DFT results

Task: estimate the DFT-PBEsol result for BaLaNO [R3m] (-0.8% biaxial strain in the (0001) plane).
Answer: V/N 19 Å³/atom